At the r2SCAN on HSE06 geometries level, the H_i–F_O complex in HfSiO4 [#141] (charge -1, spin 1/2, about C1 symmetry, nucleus: H with 1 Si at 1.47 Å, part of the defect, 2.63 Å from the atom with the most spin) (remark: this charge is never the stable one) shows an isotropic ¹H hyperfine coupling a of -15.0 MHz, an axial ¹H hyperfine coupling b (A∥ = a + 2b) of 7.33 MHz and a net spin on the atom (in its Voronoi cell) of 0.072 electrons.
According to r2SCAN on HSE06 geometries, Ga on Al's site next to interstitial H in wurtzite AlN [P63mc] (charge 0, spin 1/2, about Cs symmetry, nucleus: H with 3 Al at 1.97 Å and 3 N at 2.11 to 2.12 Å, part of the defect and with the most spin) (remark: this charge is never the stable one) has an isotropic ¹H hyperfine coupling a of 1169 MHz, an axial ¹H hyperfine coupling b (A∥ = a + 2b) of -0.18 MHz and a net spin on the atom (in its Voronoi cell) of 0.529 electrons.
According to HSE, the H_i–Sn_Ge complex in diamond-cubic Ge (at the measured lattice, charge 0, spin 1/2, about C3v symmetry, nucleus: H with 1 Ge at 1.64 Å, part of the defect, 4.48 Å from the atom with the most spin) (remark: this charge is never the stable one; sensitive to the k-mesh) has an isotropic ¹H hyperfine coupling a of 305 MHz, an axial ¹H hyperfine coupling b (A∥ = a + 2b) of -0.36 MHz, a net spin on the atom (in its Voronoi cell) of 0.151 electrons and a net s spin on the atom (in its PAW sphere) of 0.080 electrons.
At the PBEsol on HSE06 geometries level, the H_i–Ta_Zr complex in m-ZrO2 (charge +1, spin 1/2, about C1 symmetry, nucleus: H with 1 O at 0.98 Å and 1 Ta at 2.36 Å, part of the defect, 2.36 Å from the atom with the most spin) (remark: this charge is never the stable one) shows an isotropic ¹H hyperfine coupling a of 17.6 MHz, an axial ¹H hyperfine coupling b (A∥ = a + 2b) of 3.63 MHz and a net spin on the atom (in its Voronoi cell) of 0.020 electrons.